Computed values

| compound | symmetry | case | theory | result |
|---|---|---|---|---|
| TiTa4NbC6 | P3m1 | +2.4% uniaxial strain along [0001], other dimensions held | PET-OMat-S (machine-learned potential) | energy relative to the unstrained cell 9.416 meV/atom; uniaxial stress, positive in tension 11.21 GPa |
| Ru₃Ir₅ | Amm2 | (001)-plane biaxial strain: -1.2% | PET-OMat-S (machine-learned potential) | energy relative to the unstrained cell 8.302 meV/atom; mean in-plane stress, positive in tension -7.915 GPa |